Computed values

According to AM05, MnTl12 intermetallic (space group Im-3) has a magnetic moment per atom of 0.30 μB per atom. According to TM, YBaCuFeO5 (space group P4mm) (remark: not the ground state) has a calculated E_g of 0.00 eV. According to DFT-r2SCAN, LaSc2Ni (space group P4/mmm) has a DOS within ~0.2 eV of E_F of 1.067 states/eV per atom, a mean Fermi speed of 3.332 10⁵ m/s, a direction-averaged Drude plasma frequency of 4.541 eV, an unscreened plasma energy in the basal plane of 5.146 eV, a Drude plasma energy ħω_p along the c axis of 2.984 eV and an orientation-averaged ρλ product of 10.11 10⁻¹⁶ Ω m². According to MACE-MPA-0 (machine-learned potential), rubidium lithium lead oxide (Rb2Li2PbO4) (space group C2/m) (remark: without LO-TO splitting) has a highest Γ-point phonon frequency of 535 cm-1. According to MACE-MPA-0 (machine-learned potential), chromium nitride (Cr4N) (space group Cmmm) has an E_f of -0.16 eV per atom. According to DFT-r2SCAN, Li3ClI2 (space group Imm2) has an E_f of -1.68 eV per atom. According to Hartree-Fock, LuCuSnS3 (space group P21/m) has a calculated minimum direct band gap of 7.643 eV. According to optB88-vdW, sodium lithium rhodium chloride (Na2LiRhCl6) (space group R3) (remark: doubtful) has a hole eff. mass (directional harmonic avg.) of 3.850 m_e. At the DFT-PBEsol level, CsGeF3 (space group P21/m) shows an atomic volume of 22.4 A^3/atom. According to DFT-r2SCAN, C49 HfGe2 (-1.5% biaxial strain in the (010) plane) has a longest Ge–X distance (X = first-shell neighbor) of 2.858 angstrom and an out-of-plane strain ε_⊥ for the (010) orientation of 1.337 %. At the MS0 level, strontium calcium telluride (SrCaTe2) (space group P4/mmm) shows an atomic volume of 35.7 A^3/atom. According to DFT-r2SCAN, Hf3VC2Si2 (space group P3m1) has a DOS within ~0.2 eV of E_F of 0.355 states/eV per atom, a spin polarization near the Fermi level of 5.13 % and a max. atomic spin moment m_s of 0.657 μB. At the DFT-r2SCAN level, CsLiTeO4 (space group F-43m) (remark: doubtful) shows a hole eff. mass (directional harmonic avg.) of 2.527 m_e. According to EAM (force field), Co3NiCu8 intermetallic (space group P-3m1) has an atomic volume of 11.6 A^3/atom. At the DFT (LDA) level, CaZnGa (space group P63/mmc) shows a DOS within ~0.2 eV of E_F of 0.373 states/eV per atom. According to rev-vdW-DF2, SnPtS2Se2 (space group P-3m1) (+2% biaxial strain in the (0001) plane, other dimensions held) has a DOS within ~0.2 eV of E_F of 0.165 states/eV per atom, an E_strain of 9.778 meV per atom and an average in-plane stress (σ_xx + σ_yy)/2 (tensile > 0) of 3.316 GPa.